Calculated properties

bare Pt(111), reaction RuCp2 → Ru(C5H5)* + C5H5* (RuCp2 = bis(cyclopentadienyl)ruthenium), 1.07 nm² cell by optB88-vdW//r2SCAN+rVV10 (remark: not checked against measurements; its electronic state is in doubt) -> reaction energy before product desorption, relative to the separated reactants, with the surface annealed -2.22 eV
Ru self-diffusion along the (20-21)[1-210] symmetric tilt grain boundary in hcp Ru by RPBE (remark: the same calculation in r2SCAN missed its lab check) -> vacancy migration barrier along [1-210] (Ru vacancy) 1.03 eV, vacancy migration barrier along [10-1-4] (Ru vacancy) 2.21 eV, self-interstitial migration barrier along [1-210] (Ru) 0.19 eV
H–Si(100)(2×1) with one Si–H bond per dimer atom, band of the Si-H stretch of SiH bonded to three Si (2 modes per cell) at the reacting site before the step Si-H* + MoO2Cl2 → Si-MoO2Cl* + HCl, lateral cell size 1.2 nm² by rev-vdW-DF2 -> d_avg of the bonds involved in the stretching mode 1.505 Å
free-standing (-101) slab of monoclinic (P21/c) Hf0.5Zr0.5O2 with 8 cation layers, Hf and Zr planes interleaved one by one, +1.5% applied biaxial strain, both faces bare by r2SCAN+rVV10 (remark: not checked against measurements) -> bulk stress σxx at the same strain (x along the 5.29 Å in-plane cell edge, tension positive) 5.89 GPa, in-plane normal stress of the equally strained bulk transverse to the 5.29 Å lattice vector (positive in tension) 5.41 GPa, in-plane shear stress along the 5.29 Å cell axis (absolute value, bulk reference at the same strain) 0.02 GPa, surface stress component parallel to the 5.29 Å lattice vector (positive = tensile) -4.14 N/m, surface stress perpendicular to the 5.29 Å cell edge (tensile positive) 1.45 N/m, shear surface stress along the 5.29 Å cell edge (absolute value) 0.02 N/m
reaction Rh(cod)* + O* → Rh(cyclo[CH2CH2CHCHCH2CHCHCH])* + OH* on Rh(111), cod: 1,5-cyclooctadiene by harmonic transition-state theory on rev-vdW-DF2 (remark: this method missed its lab check on barriers) -> log10 k_fwd (s⁻¹ per site, unit coverages) at 200 °C 0.7, log10 k_fwd (s⁻¹ per site, unit coverages) at 300 °C 2.9, log10 k_fwd (s⁻¹ per site, unit coverages) at 400 °C 4.4, log₁₀(k_−1/s⁻¹), reverse step, per site with θ = 1 for each reacting adsorbate, T = 300 °C 5.9
the gas-phase dissociative electron attachment e⁻ + GeMe2(SiH3) → GeMe(SiH3) + CH3⁻ by r2SCAN-D4//ωB97X-D3(BJ) (remark: not checked against measurements) -> thermochemical reaction threshold ΔE(0 K) 2.39 eV
intermetallic YPtSn [Pnma], r²SCAN geometry, b < a < c setting by HSE06 + Boltzmann transport with a constant mean free path (remark: not checked against measurements) -> transverse orbital magnetoresistance Δρ/ρ at Bλ = 100 T nm (averaged over three axes) 2.4 %, transverse orbital magnetoresistance Δρ/ρ at Bλ = 1000 T nm (averaged over three axes) 51 %, three-axis-averaged longitudinal orbital magnetoresistance at Bλ = 100 T·nm 1.5 %, three-axis-averaged longitudinal orbital magnetoresistance at Bλ = 1000 T·nm 28 %
gas-phase dissociation InCl(NMe2)2 → In(NMe2)2 + Cl by PBE0-D3(BJ)//ωB97X-D3(BJ) (remark: not checked against measurements) -> D_0 3.93 eV
β-phase Ga2O3 (C2/m) doped on O sites to Cl/(Cl + O) = 1.11 at.% (6.3×10²⁰ Cl atoms/cm³), periodic array of neutral dopants, site beside 3 Ga (1 of them tetrahedral), at the undoped r2SCAN lattice, no spin-orbit coupling by DFT-r2SCAN (remark: the same calculation in HSE06 missed its lab check) -> Burstein–Moss shift of the undoped host at the same electron concentration in the rigid-band approximation 0.845 eV, optical effective mass of the undoped host in the rigid-band approximation at the same electron concentration 0.390 m₀, unscreened plasma frequency ħω_p (rigid-band model of the undoped host, same electron density) 1.50 eV
interstitial O2 molecule in 5:1:6 amorphous In-Ga-Zn oxide (ratio In:Ga:Zn), at a site beside a void where it rests at charge 0 as a triplet O2 molecule, with O bonded to Zn at 2.33 Å, and O bonded to In at 2.56 Å, Fermi level at the conduction band minimum, against O2 gas by HISS (remark: a learned potential made the glass; not checked against measurements, and a related check on crystals missed; without dispersion; one site in one model) -> charged-state formation energy (q = 0) 1.46 eV, charged-state formation energy (q = -2) -0.58 eV
amorphous In-Ga-Zn-O (In:Ga:Zn = 1:3:2), Ga atom (with a share of the trapped electrons; neighbours O at 1.90, 1.92 and 1.95 Å; nearest metal Ga at 2.40 Å; 1.79 Å from the defect) at an O vacancy holding one H (charge -1; as H on metal; the missing O was bonded to 3 Ga; nearest metals Ga at 1.6 Å, Ga at 1.8 Å, Ga at 2.1 Å, Ga at 3.4 Å and Ga at 3.6 Å) by DFT-r2SCAN (remark: a learned potential made the glass; metals trap two of the electrons, and in HSE06 such forms are almost never as stable as charge +1) -> sphere-projected s population difference for the same atom (defective minus defect-free) 0.13
P21/c Hf0.5Zr0.5O2 with 6.25% of the cations replaced by La, charge-balanced by O vacancies at 1.56% site concentration, film constrained in plane to the (001) net of the polar phase, biaxially strained by +2%, own lowest-energy orientation, alloy modeled by one Hf15Zr15La2O63 SQS by DFT (LDA) (remark: not checked against measurements) -> mean static k value at fixed strain 19.3, εzz(0) at fixed strain, z along the film normal, long and twofold axes perpendicular to z 22.1, mean high-frequency relative permittivity 5.09, minimum principal static dielectric constant (clamped, constant strain) 16.3, intermediate principal static κ at fixed strain 19.4, maximum principal value of the clamped static dielectric tensor (constant strain) 22.2
BaPdGe3 [I4mm], r2SCAN structure by r2SCAN + SOC -> vF (Fermi-surface average) 8.19 ×10⁵ m/s
amorphous In-Ga-Zn-O (In:Ga:Zn = 2:1:1), O atom (bonded to 2 In, 1 Ga and 1 Zn; 3.26 Å from the defect) at interstitial H (charge -1; as H on metal; nearest metals Zn at 1.5 Å, Ga at 2.1 Å, In at 2.6 Å, In at 3.2 Å and Ga at 3.5 Å) by DFT-r2SCAN (remark: such values missed their lab check; a learned potential made the glass; usually not the lowest form at this charge) -> C_Q(¹⁷O) -3.96 MHz, EFG asymmetry parameter η 0.68
isolated neutral Sc–Bi diatomic system, lowest-lying state found, measured from the free-atom dissociation limit by scalar-relativistic CCSD(T) (remark: not checked against measurements) -> pair interaction energy at an interatomic distance of 1 Å 202.8 eV
crystalline AlF3 [R-3c], etch reaction AlF3(s) + 3 Hhfac(g) → Al(hfac)3(g) + 3 HF(g) by rev-vdW-DF2//r2SCAN+rVV10 (remark: only r2SCAN+rVV10 has a lab check's verdict) -> ΔE_rxn per atom removed (overall reaction) 1.61 eV
amorphous In-Ga-Zn-O (In:Ga:Zn = 4:2:3), O atom (neighbours Ga at 1.89 Å (which has 5 O), In at 2.15 Å (4 O), In at 2.22 Å (6 O); 3.09 Å from the defect) at an O vacancy (charge +1; the missing O was bonded to 1 In, 1 Ga and 1 Zn; nearest metals Ga at 1.7 Å, In at 2.0 Å, Zn at 2.3 Å, In at 3.2 Å and Zn at 3.4 Å) by DFT-r2SCAN (remark: a learned potential made the glass; this form is never the stable one in HSE06) -> s-channel spin population in the atom's projector augmented-wave sphere 0.006 electrons, p-electron spin moment of the atom within its PAW sphere 0.087 electrons
amorphous SiO2 surface with an OH density of 4.1 nm⁻², reaction O-[C4H12NSi]* + MoCp2H2 → O-MoH(C5H5)2* + [C4H12NSi]H (MoCp2H2 = bis(cyclopentadienyl)dihydridomolybdenum) at a full inhibitor layer of bis(dimethylamino)dimethylsilane (bound by SiMe2(NMe2)2 + H* → SiC4H12N* + C2H7N; 2.1 per nm²), less one molecule per cell,, surface cell area 1.45 nm², p = 10 Pa by transition-state theory on rev-vdW-DF2//r2SCAN+rVV10 (remark: not checked against measurements; an unconfirmed saddle; one patch of a glass that a learned potential made; the reference layer relaxed to a lower form; the slab has a lower form; with estimated vibrations) -> log10 of the net rate per site in s⁻¹ at 150 °C, ignoring competing reactions -26.7, log10 of the net rate per site in s⁻¹ at 250 °C, ignoring competing reactions -21.6, log10 of the net rate per site in s⁻¹ at 350 °C, ignoring competing reactions -18.2
reaction CH3C(O)O* + O* → CH2C(O)O* + OH* on the Cu(111) surface by harmonic transition-state theory on r2SCAN+rVV10//rev-vdW-DF2 (remark: the same calculation in rev-vdW-DF2 missed its lab check on barriers; no saddle was found on the path) -> log10 k_fwd (s⁻¹ per site, unit coverages) at 200 °C 2.5, log10 k_fwd (s⁻¹ per site, unit coverages) at 300 °C 4.4, log10 k_fwd (s⁻¹ per site, unit coverages) at 400 °C 5.8, log₁₀(k_−1/s⁻¹), reverse step, per site with θ = 1 for each reacting adsorbate, T = 300 °C 8.4
OH-terminated amorphous InGaZnO4 (6.9 OH nm⁻²), F atom (bonded to In of the surface; F-surface In 2.15 Å) of reacted ClF3 (split into ClF2O (with O from the slab, on In) and F (on In)), θ = 0.86 nm⁻² by r2SCAN ΔSCF on r2SCAN+rVV10 geometries (remark: not checked against measurements; one small patch, and a learned potential made the glass; the surface is metastable, as it has a lower form; other products may be lower) -> F 1s core-level shift vs. the mean of the non-equivalent Cl-bonded F sites in gaseous ClF3 -4.90 eV, initial-state part of the F 1s shift (relative to F bonded to Cl in gaseous ClF3, the mean over its unlike such atoms) -3.14 eV, final-state (screening) part of the F 1s shift (relative to F bonded to Cl in gaseous ClF3, the mean over its unlike such atoms) -1.76 eV
amorphous HfO2 surface with an OH density of 6.7 nm⁻², reaction O-[C5H13O2Si]* + Hf(OtBu)4 → O-Hf(OtBu)3* + [C5H13O2Si]OtBu* (Hf(OtBu)4 = tetrakis(tert-butoxo)hafnium) at a full inhibitor layer of trimethoxy(propyl)silane (bound by Si(nPr)(OMe)3 + H* → SiC5H13O2* + CH4O; 2.5 per nm²), less one molecule per cell,, lateral cell area: 1.19 nm² by r2SCAN+rVV10 (remark: an unconfirmed saddle; one patch of a glass that a learned potential made) -> atoms-in-molecules (AIM) charge of the reacting Si atom at the transition state 3.22 e, atoms-in-molecules (AIM) charge of the reacting Hf atom at the transition state 2.71 e
Pt-substitutional Ta in freestanding ML 1T-PtSe2 by DFT-HSE06 (remark: a charge is only barely stable) -> most positive stable charge state 1 e, minimum stable charge state -1 e
clean Mo(110), Al atom (in AlCl; bonded to Cl, and to 4 Mo of the surface) of reacted AlCl3 (split into AlCl (on Mo) and 2 × Cl (on Mo)), θ = 0.89 nm⁻² by RPBE ΔSCF on r2SCAN+rVV10 geometries (remark: not checked against measurements; other products may be lower) -> Al 2p3/2 BE shift from Al with 3 bonded Cl neighbors in AlCl3 vapor (WF of the adsorbate-free surface added) -5.39 eV
β-Si3N4(0001) with 6.0 NH2 and 6.0 NH per nm², C atom (in C5HF6O2, which has no bond to the surface; bonded to O and 2 C; one of 2 alike) of reacted hexafluoroacetylacetone (enol) (split into C5HF6O2 (with no bond to the surface) and H (on N)), coverage 0.67 per nm² by r2SCAN ΔSCF on r2SCAN+rVV10 geometries (remark: not checked against measurements; other products may be lower) -> initial-state part of the C 1s shift (relative to C bonded to O and 2 C in gaseous Hhfac, 1.23, 1.43 and 1.54 Å from its heavy neighbours) -2.39 eV